Compound & Space group & Case & Functional & Remark & Electron effective mass m* [m₀] \\
\hline
YBiIn$_{2}$O$_{6}$ & P$\bar{3}$m1, No. 164 & 1/1 SL & PBEsol & - & 0.45 \\
A-type lutetium(III) oxide & P$\bar{3}$m1, No. 164 & - & PBEsol & - & 0.39 \\
Sc$_{2}$VPO$_{8}$ & I$\bar{4}$m2, No. 119 & 1/1 SL & r2SCAN & - & 1.63 \\
Al2NbVO8 & F-43m & 1 + 1 superlattice & PBEsol & doubtful & 6.63 \\
KNaIn$_{2}$As$_{2}$ & P2$_{1}$/m, No. 11 & 2/2 SL & MS0 & - & 0.14 \\
FrCsPtH2 & P4/nmm & 4 + 4 superlattice & r2SCAN & - & 0.41 \\
SrCu$_{2}$O$_{2}$ & I4$_{1}$/amd, No. 141 & - & vdW-DF-C09 & doubtful: the result may owe much to the strain of another method's geometry & 1.21 \\
MgZnC$_{2}$N$_{4}$ & R$\bar{3}$m, No. 166 & 2/2 SL & HSE06 & - & 1.05 \\